We ran GGA-PBEsol on Mg₂STe [P3m1, trigonal] (-3% strain along the [0001] axis, no transverse cell relaxation) and found that its lowest optical phonon at the zone centre (negative if imaginary) is 25.50 cm⁻¹.
We ran SevenNet-l3i5 (machine-learned potential) on TaMo₃Ni₂ [Fmm2, orthorhombic] and found that its lowest optical phonon at the zone centre (negative if imaginary) is 67.24 cm⁻¹.